Calculations on the band of the Si-O stretch of OH bonded to Si (mixed with the bend of OH bonded to Si; motion of the slab's own bonds; 5 modes per cell) at the reacting site before the step O-H* + HfBr4 → O-HfBr3* + HBr on OH-terminated α-cristobalite SiO<sub>2</sub>(101) with 4.9 single Si-OH groups per nm² (1.6 nm² surface cell) with rev-vdW-DF2 (remark: such values missed their lab check in r2SCAN+rVV10) yield a harmonic wavenumber (intensity-weighted mean) of 893 cm-1. With DFT-PBEsol, we obtain for the band of the bend of OH bonded to two Hf (the 3rd highest in wavenumber of 3 such; 2 modes per cell) at the reacting site before the step O-H* + SiMe3(NMe2) → O-SiMe3* + HNMe2 on hydroxylated m-HfO<sub>2</sub>(001) (7.6 μ-OH per nm²) (1.1 nm² surface cell) (remark: such values missed their lab check in r2SCAN+rVV10; less sure, as it couples to atoms that were held) a harmonic wavenumber (intensity-weighted mean) of 694 cm-1. With PBEsol at r2SCAN's lattice, we obtain for the N–N complex (N<sub>i</sub>–N<sub>i</sub>) in Si (charge 0, C2h symmetry, local vibrational mode: the 3rd highest of 8, shared by the defect's N and N) a harmonic wavenumber (64-site cell, one k-point) of 754 cm-1. With RPBE at r2SCAN's lattice, we obtain for a H interstitial defect (H<sub>i</sub>) in beta-Si<sub>3</sub>N<sub>4</sub> (P6<sub>3</sub>/m, hexagonal) (charge +1, C3 symmetry, local vibrational mode: the 2nd highest of 3, a bend or wag of H across its bond to N, 2-fold degenerate) a harmonic wavenumber of 1348 cm-1. Calculations on the B–C complex (B<sub>Si</sub>–C<sub>i</sub>) in 4H-SiC (4H polytype, charge -1, Cs symmetry, local vibrational mode: the 2nd highest of 3) with PBEsol at r2SCAN's lattice yield a harmonic wavenumber of 1054 cm-1. Calculations on the C–W complex (C<sub>O</sub>–W<sub>In</sub>) in bixbyite In<sub>2</sub>O<sub>3</sub> (charge +3, C1 symmetry, local vibrational mode: the 2nd highest of 2 found about its light atoms) with PBEsol at r2SCAN's lattice (remark: its lab check passed, but had no case like this) yield a harmonic wavenumber of 733 cm-1. Calculations on Sn on Ga's site next to interstitial O in InGaZnO4 (P2/m) (Ga and Zn ordered in rows, charge -1, Cs symmetry, further mode above the host's phonon bands: the only one, largest on an O with 1 Ga, 1 Sn and 1 Zn as neighbours) with DFT-r2SCAN (remark: further local modes may be missing) yield a harmonic wavenumber of 822 cm-1. With RPBE at r2SCAN's lattice, we obtain for the Mn–H complex (Mn<sub>Ga</sub>–H<sub>i</sub>) in GaN (charge +1, Cs symmetry, local vibrational mode: the highest of 4, mainly a stretch of N-H) a harmonic wavenumber of 3334 cm-1. Calculations on the band of the bend of H bonded to Ge and Si (the higher in wavenumber of 2 such; one mode per cell) at the reacting site after the step SiH3* → SiH* + H2(g) (at two bonded surface atoms (Ge-SiH3 and Ge-H)) on H-terminated Ge(110) (apart from the reaction site) (1.4 nm² surface cell) with r2SCAN+rVV10 (remark: the product may have lower forms) yield a harmonic wavenumber of 849 cm-1 and a harmonic wavenumber with D in place of H of 601 cm-1. Calculations on gaseous Cl2O⁻ (doublet, much stretched, anion of: dichlorine monoxide) with ωB97X-D3(BJ) yield a harmonic wavenumber (mode 1 of 3 in ascending order) of 131 cm-1, a harmonic wavenumber (mode 2 of 3 in ascending order) of 258 cm-1 and a harmonic wavenumber (mode 3 of 3 in ascending order) of 760 cm-1. Calculations on Hf on Al's site next to interstitial H in α-Al2O3 (R-3c) (charge -2, C1 symmetry, local vibrational mode: the highest of 3, an asymmetric Al-H-Hf stretch) with DFT-r2SCAN yield a harmonic wavenumber of 1851 cm-1 and a harmonic wavenumber (D in place of the defect's H) of 1322 cm-1. Calculations on gaseous InBr2⁻ (singlet, anion of: indium dibromide) with ωB97X-D3(BJ) yield a harmonic wavenumber (mode 1 of 3 in ascending order) of 58 cm-1, a harmonic wavenumber (mode 2 of 3 in ascending order) of 168 cm-1 and a harmonic wavenumber (mode 3 of 3 in ascending order) of 182 cm-1. Calculations on the band of the in-plane vibration of H bonded to three Ru (the lower in wavenumber of 2 such; one mode per cell) at the reacting site after the step EtSH → SEt* + H* (EtSH dissociates at a bond to H) on bare ruthenium (0001) substrate (1.0 nm² surface cell) with rev-vdW-DF2 (remark: such values missed their lab check in r2SCAN+rVV10; the product may have lower forms) yield a harmonic wavenumber of 740 cm-1. Calculations on the C–vacancy complex (C<sub>S</sub>–Vac<sub>S</sub>) in 2H-MoS<sub>2</sub> (P6<sub>3</sub>/mmc, hexagonal) (2H polytype, at the measured lattice, charge -2, C3v symmetry, local vibrational mode: the 2nd highest of 2) with RPBE yield a harmonic wavenumber of 518 cm-1. Calculations on gaseous SbHBr2⁻ (doublet, anion of: dibromohydridoantimony) with ωB97X-D3(BJ) yield a harmonic wavenumber (mode 1 of 6 in ascending order) of 47 cm-1, a harmonic wavenumber (mode 2 of 6 in ascending order) of 74 cm-1, a harmonic wavenumber (mode 3 of 6 in ascending order) of 154 cm-1, a harmonic wavenumber (mode 4 of 6 in ascending order) of 158 cm-1, a harmonic wavenumber (mode 5 of 6 in ascending order) of 726 cm-1 and a harmonic wavenumber (mode 6 of 6 in ascending order) of 2013 cm-1. Calculations on the band of the bend of AsH bonded to As and two Ga (the higher in wavenumber of 2 such; 4 modes per cell) on GaAs(100)-(2×2), ending in As dimers with one H each (1.3 nm² surface cell) with DFT-PBEsol yield a harmonic wavenumber (intensity-weighted mean) of 600 cm-1. With ωB97X-D3(BJ), we obtain for gaseous BHBr2⁺ (doublet, cation of: dibromoborane) a harmonic wavenumber (mode 1 of 6 in ascending order) of 183 cm-1, a harmonic wavenumber (mode 2 of 6 in ascending order) of 613 cm-1, a harmonic wavenumber (mode 3 of 6 in ascending order) of 702 cm-1, a harmonic wavenumber (mode 4 of 6 in ascending order) of 716 cm-1, a harmonic wavenumber (mode 5 of 6 in ascending order) of 894 cm-1 and a harmonic wavenumber (mode 6 of 6 in ascending order) of 2822 cm-1. With ωB97X-D3(BJ), we obtain for gaseous TaO2I⁻ (doublet, anion of: iododioxotantalum) a harmonic wavenumber (mode 1 of 6 in ascending order) of 76 cm-1, a harmonic wavenumber (mode 2 of 6 in ascending order) of 115 cm-1, a harmonic wavenumber (mode 3 of 6 in ascending order) of 172 cm-1, a harmonic wavenumber (mode 4 of 6 in ascending order) of 311 cm-1, a harmonic wavenumber (mode 5 of 6 in ascending order) of 893 cm-1 and a harmonic wavenumber (mode 6 of 6 in ascending order) of 959 cm-1. With DFT-PBEsol, we obtain for the band of the twist of CH2 bonded to C and S (mixed with the rock of CH3 bonded to C; the lower in wavenumber of 2 such; one mode per cell) at the reacting site after the step EtSH → SEt* + H* (EtSH dissociates at a bond to H) on bare copper (111) substrate (0.9 nm² surface cell) (remark: such values missed their lab check in r2SCAN+rVV10; the product may have lower forms) a harmonic wavenumber of 960 cm-1.